Computed values

LDA on r2SCAN geometries gives the coherent twin interface on the (111) plane in cubic SiC (F-43m) (rotation twin, 2% biaxial tensile strain in the plane) an electron potential energy discontinuity at the fault, positive if higher on the cation-face side of 0.140 eV.
LDA on r2SCAN geometries predicts that the I1 stacking fault on (0001) in CdS (P63mc) (under 3% compressive strain along the plane's normal, counting the work against that constant stress) has an electron potential energy discontinuity at the fault, positive if higher on the cation-face side of -0.044 eV.